Simulation summary

Within rMS-RPBEl, the neutral F vacancy (site 3 of 4) in barium tetrafluorobromate [I-4] (44-atom supercell) is found to have a total magnetization of the cell of 0.999 Bohr magnetons and a maximum site-projected spin moment of 0.440 Bohr magnetons.
Within WC, Zn-site Pb in ilmenite-type zinc metasilicate [R-3] (1 in every 14 substituted) is found to have a calculated widest gap in the density of states around EF of 2.543 eV and a calculated E_gap (HOMO-LUMO) of 2.543 eV.
Within HSE03, InCu4Sc [F-43m] (remark: doubtful) is found to have an electronic density of states near the Fermi level (within about 0.4 eV) of 0.196 states/eV per atom.
Within RPA@r²SCAN, WMo2ReB8 [Pm] is found to have a formation energy of -0.33 eV per atom.